First-principles data

Nb2Mo2S7Se [Pm], neutral S vacancy (site 1 of 7), 24-atom cell / r2SCAN+D3(BJ) / density of states within about 0.4 eV of the Fermi level 0.465 states/eV per atom
Nb2ZrSi2C5 [P3m1], substitutional arsenic impurity at the carbon site (next to 4 Nb), substitution level 1/20 / HLE17 / density of states within about 0.4 eV of the Fermi level 0.271 states/eV per atom
ordered InAs0.25Sb0.75 [P3m1] / BEEF-vdW / density of states within about 0.4 eV of the Fermi level 0.063 states/eV per atom
NiCo2Fe5 [R3m], substitutional manganese impurity at the iron site (site 2 of 5), substitution level 1/20 / r2SCAN+rVV10 / density of states within about 0.4 eV of the Fermi level 0.644 states/eV per atom / spin polarisation near the Fermi level -55.33 % / net spin moment of the cell 75.27 μB / largest spin moment on one atom 3.583 μB
Au9Ti [C2/m], neutral titanium-on-gold antisite defect (site 2 of 5), cell size N_atoms = 30 / r2SCAN+SOC / density of states within about 0.4 eV of the Fermi level 0.449 states/eV per atom
TaTi6SiC4 [P-6m2] / HSE06 / density of states within about 0.4 eV of the Fermi level 0.368 states/eV per atom
Ni6PtFe [P-6m2] / r2SCAN / density of states within about 0.4 eV of the Fermi level 1.021 states/eV per atom / spin polarisation near the Fermi level -69.92 % / largest spin moment on one atom 3.192 μB
Zr2Be17 [R-3m] / HSE06 / density of states within about 0.4 eV of the Fermi level 0.137 states/eV per atom
Ge15C [P1] / SG4 / density of states within about 0.4 eV of the Fermi level 0.082 states/eV per atom
AlLa [Cmcm], substitutional cadmium impurity at the aluminum site (4-fold site), x_Cd = 25% / HSE06 / density of states within about 0.4 eV of the Fermi level 0.507 states/eV per atom
Ni3VSe4 [P-43m], substitutional chromium impurity at the vanadium site, substitution level 1/4 / r2SCAN+rVV10 (remark: doubtful: the cells may be in different spin or electronic states, so their differences needn't come from the stated change) / density of states within about 0.4 eV of the Fermi level 0.611 states/eV per atom
La2AgAu3Sn4 [P-4m2], neutral Au vacancy (5-fold site), 30-atom cell / r2SCAN / density of states within about 0.4 eV of the Fermi level 0.400 states/eV per atom